Formula, Space group, Case, Method, ΔE_f [eV atom⁻¹], experiment
FeSn3, Cmce, -, PBE, 0.05, -
AuOCl, R-3, -, PBE, -0.21, -
Rb3K5O4, P-43m, -, r2SCAN, -1.12, -
CoAlSb2Se6, Pmc2_1, -, r2SCAN+rVV10, -0.46, -
NaCuMnTe2, P6_3/mmc, -, r2SCAN, -0.60, -
MnVF5, C2/c, -, r2SCAN+U, -3.08, -
HgVO3, P-1, -, r2SCAN+rVV10, -1.91, -
cobalt monoaluminide, P2_13, -, PBE, -0.42, CoAl (ξ): formation enthalpy = -110 kJ/mol
Na8Ta2S9, P-1, no spin, r2SCAN, -1.32, -
NaCuMnS2, P4/nmm, -, r2SCAN, -0.85, -
TaSiCl8, C2/m, -, r2SCAN+rVV10, -1.55, -
YCuOS, P4/nmm, -, r2SCANh, -2.29, -